Simulation summary

gaseous GaCl3(PH3), name: trichloro(phosphine)gallium
functional: G0W0@ωB97X-D3(BJ)//ωB97X-D3(BJ)
IE of occupied level 1, numbered from the top with degenerate levels merged: 11.2 eV

gaseous Sn(OMe), name: methoxotin
functional: G0W0@ωB97X-D3(BJ)//ωB97X-D3(BJ)
remark: not checked against measurements
IE of occupied level 1, numbered from the top with degenerate levels merged: 6.8 eV
IE of occupied level 2, numbered from the top with degenerate levels merged: 10.1 eV
IE of occupied level 3, numbered from the top with degenerate levels merged: 10.3 eV
IE of occupied level 4, numbered from the top with degenerate levels merged: 12.1 eV
IE of occupied level 5, numbered from the top with degenerate levels merged: 12.7 eV
IE of occupied level 6, numbered from the top with degenerate levels merged: 14.9 eV

gaseous GaCl2(hfac), name: dichloro(hexafluoroacetylacetonato)gallium
functional: G0W0@ωB97X-D3(BJ)//ωB97X-D3(BJ)
IE of occupied level 1, numbered from the top with degenerate levels merged: 11.0 eV

gaseous Zr(OMe)4(CO), name: carbonyltetramethoxozirconium
functional: G0W0@ωB97X-D3(BJ)//ωB97X-D3(BJ)
remark: not checked against measurements
IE of occupied level 1, numbered from the top with degenerate levels merged: 9.9 eV
IE of occupied level 2, numbered from the top with degenerate levels merged: 10.1 eV
IE of occupied level 3, numbered from the top with degenerate levels merged: 10.5 eV
IE of occupied level 4, numbered from the top with degenerate levels merged: 11.1 eV
IE of occupied level 5, numbered from the top with degenerate levels merged: 14.0 eV
IE of occupied level 6, numbered from the top with degenerate levels merged: 14.8 eV

gaseous GaCl(AsH3), name: (arsine)chlorogallium
functional: G0W0@ωB97X-D3(BJ)//ωB97X-D3(BJ)
IE of occupied level 1, numbered from the top with degenerate levels merged: 9.2 eV

gaseous V(OiPr)2, name: diisopropoxovanadium
functional: G0W0@ωB97X-D3(BJ)//ωB97X-D3(BJ)
remark: not checked against measurements
IE of occupied level 1, numbered from the top with degenerate levels merged: 7.3 eV
IE of occupied level 2, numbered from the top with degenerate levels merged: 7.9 eV
IE of occupied level 3, numbered from the top with degenerate levels merged: 10.0 eV
IE of occupied level 4, numbered from the top with degenerate levels merged: 10.5 eV
IE of occupied level 5, numbered from the top with degenerate levels merged: 12.8 eV
IE of occupied level 6, numbered from the top with degenerate levels merged: 12.9 eV

gaseous GaMe2(NH3), name: amminedimethylgallium
functional: G0W0@ωB97X-D3(BJ)//ωB97X-D3(BJ)
remark: not checked against measurements
IE of occupied level 1, numbered from the top with degenerate levels merged: 6.1 eV
IE of occupied level 2, numbered from the top with degenerate levels merged: 8.9 eV
IE of occupied level 3, numbered from the top with degenerate levels merged: 9.3 eV
IE of occupied level 4, numbered from the top with degenerate levels merged: 10.9 eV
IE of occupied level 5, numbered from the top with degenerate levels merged: 11.3 eV
IE of occupied level 6, numbered from the top with degenerate levels merged: 13.1 eV

gaseous PCl2(OSiMe3), name: dichloro(trimethylsiloxy)phosphine
functional: G0W0@ωB97X-D3(BJ)//ωB97X-D3(BJ)
IE of occupied level 1, numbered from the top with degenerate levels merged: 10.0 eV
IE of occupied level 2, numbered from the top with degenerate levels merged: 11.2 eV
IE of occupied level 3, numbered from the top with degenerate levels merged: 11.4 eV
IE of occupied level 4, numbered from the top with degenerate levels merged: 11.8 eV
IE of occupied level 5, numbered from the top with degenerate levels merged: 12.2 eV
IE of occupied level 6, numbered from the top with degenerate levels merged: 12.8 eV

gaseous AsO2I, name: iododioxoarsenic
functional: G0W0@ωB97X-D3(BJ)//ωB97X-D3(BJ)
IE of occupied level 1, numbered from the top with degenerate levels merged: 11.1 eV
IE of occupied level 2, numbered from the top with degenerate levels merged: 11.4 eV
IE of occupied level 3, numbered from the top with degenerate levels merged: 11.7 eV
IE of occupied level 4, numbered from the top with degenerate levels merged: 11.9 eV
IE of occupied level 5, numbered from the top with degenerate levels merged: 12.1 eV
IE of occupied level 6, numbered from the top with degenerate levels merged: 14.1 eV

gaseous Zr(OtBu)2, name: bis(tert-butoxo)zirconium
functional: G0W0@ωB97X-D3(BJ)//ωB97X-D3(BJ)
remark: not checked against measurements; spin-contaminated
IE of occupied level 1, numbered from the top with degenerate levels merged: 5.8 eV
IE of occupied level 2, numbered from the top with degenerate levels merged: 10.4 eV
IE of occupied level 3, numbered from the top with degenerate levels merged: 10.6 eV
IE of occupied level 4, numbered from the top with degenerate levels merged: 12.6 eV
IE of occupied level 5, numbered from the top with degenerate levels merged: 13.1 eV
IE of occupied level 6, numbered from the top with degenerate levels merged: 13.2 eV

gaseous SnMe2Br2, name: dibromodimethyltin
functional: G0W0@ωB97X-D3(BJ)//ωB97X-D3(BJ)
IE of occupied level 1, numbered from the top with degenerate levels merged: 10.3 eV

gaseous N2F4, name: tetrafluorohydrazine
functional: G0W0@ωB97X-D3(BJ)//ωB97X-D3(BJ)
IE of occupied level 1, numbered from the top with degenerate levels merged: 13.1 eV
IE of occupied level 2, numbered from the top with degenerate levels merged: 13.6 eV
IE of occupied level 3, numbered from the top with degenerate levels merged: 16.3 eV
IE of occupied level 4, numbered from the top with degenerate levels merged: 16.7 eV
IE of occupied level 5, numbered from the top with degenerate levels merged: 17.1 eV
IE of occupied level 6, numbered from the top with degenerate levels merged: 17.8 eV

gaseous InMe, name: methylindium
functional: G0W0@ωB97X-D3(BJ)//ωB97X-D3(BJ)
IE of occupied level 1, numbered from the top with degenerate levels merged: 7.5 eV

gaseous SiMe2I2, name: diiododimethylsilane
functional: G0W0@ωB97X-D3(BJ)//ωB97X-D3(BJ)
IE of occupied level 1, numbered from the top with degenerate levels merged: 9.5 eV
IE of occupied level 2, numbered from the top with degenerate levels merged: 9.8 eV
IE of occupied level 3, numbered from the top with degenerate levels merged: 9.8 eV
IE of occupied level 4, numbered from the top with degenerate levels merged: 10.1 eV
IE of occupied level 5, numbered from the top with degenerate levels merged: 11.4 eV
IE of occupied level 6, numbered from the top with degenerate levels merged: 11.8 eV

gaseous IrClBr, name: bromochloroiridium
functional: G0W0@ωB97X-D3(BJ)//ωB97X-D3(BJ)
remark: not checked against measurements
IE of occupied level 1, numbered from the top with degenerate levels merged: 9.8 eV
IE of occupied level 2, numbered from the top with degenerate levels merged: 10.3 eV
IE of occupied level 3, numbered from the top with degenerate levels merged: 10.6 eV
IE of occupied level 4, numbered from the top with degenerate levels merged: 10.9 eV
IE of occupied level 5, numbered from the top with degenerate levels merged: 11.3 eV
IE of occupied level 6, numbered from the top with degenerate levels merged: 12.0 eV

gaseous [Al(NMe2)3]2, name: tris(dimethylamido)aluminium dimer
functional: G0W0@ωB97X-D3(BJ)//ωB97X-D3(BJ)
IE of occupied level 1, numbered from the top with degenerate levels merged: 7.7 eV